B3LYP run on HfGeO4 [C2221] finished: calculated direct band gap = 6.438 eV